When Ba4SrPt in #63 is calculated with r²SCAN, the total DOS at the Fermi energy calculated with SOC is 0.72 per eV per atom. We ran r²SCAN on Rh8SnGe2 in #71 and found that its total DOS at the Fermi energy calculated with SOC is 0.86 per eV per atom. We ran r²SCAN on Sc3Ir2Cu in #65 and found that its total DOS at the Fermi energy calculated with SOC is 0.54 per eV per atom and its cohesion energy calculated with SO coupling is 5.63 eV per atom. When Pa5NpN6 in #12 is calculated with r²SCAN, the total DOS at the Fermi energy calculated with SOC is 0.61 per eV per atom. When Hf3Co2Ni in Cmmm is calculated with r²SCAN, the total DOS at the Fermi energy calculated with SOC is 0.60 per eV per atom and the cohesion energy calculated with SO coupling is 5.71 eV per atom. We ran r²SCAN on Mn2AsTe in #187 and found that its total DOS at the Fermi energy calculated with SOC is 0.41 per eV per atom. We ran r²SCAN on PtCu2Zn in #123 and found that its total DOS at the Fermi energy calculated with SOC is 0.20 per eV per atom and its cohesion energy calculated with SO coupling is 3.92 eV per atom. We ran r²SCAN on HfNb2Al4 in I4/mmm and found that its total DOS at the Fermi energy calculated with SOC is 0.22 per eV per atom and its cohesion energy calculated with SO coupling is 5.14 eV per atom. When Sc3Pt4Zn4 in #71 is calculated with r²SCAN, the total DOS at the Fermi energy calculated with SOC is 0.44 per eV per atom and the cohesion energy calculated with SO coupling is 4.34 eV per atom. We ran r²SCAN on Hf3Nb3Sn2 in R32 and found that its total DOS at the Fermi energy calculated with SOC is 1.27 per eV per atom. We ran r²SCAN on Ba2Pt3AuGe4 in #115 and found that its total DOS at the Fermi energy calculated with SOC is 0.49 per eV per atom. When MgAg2Sb in #123 is calculated with r²SCAN, the total DOS at the Fermi energy calculated with SOC is 0.22 per eV per atom. When CsNaTlCl6 in #8 is calculated with r2SCAN+rVV10, the total DOS at the Fermi energy calculated with SOC is 0.06 per eV per atom. When K3HgNp2O9 in P-3m1 is calculated with r²SCAN, the total DOS at the Fermi energy calculated with SOC is 0.74 per eV per atom. We ran r²SCAN on Sr2IrN2 in I4/mmm and found that its total DOS at the Fermi energy calculated with SOC is 0.45 per eV per atom. We ran r²SCAN on Mo3PtB3 in Cmcm and found that its total DOS at the Fermi energy calculated with SOC is 0.37 per eV per atom.